Computed values

BiBr₂Pb₄Sb (space group P2/m) by PET-OMat-S (machine-learned potential) → B0 31 GPa
C₃H₂₀N₄S₁₀ (space group Fmm2), at p = 1 GPa by vdW-DF2 → calculated smallest direct gap 1.496 eV
SrCaCu4O6 (space group Pmm2) by DFT (PBEsol) → formation energy from the elements -1.40 eV atom⁻¹
Ag₃Cl₅ (space group C2/m), under uniaxial strain of +1% in the [010] direction by DFT (r2SCAN) → V/N 24.4 Å³ per atom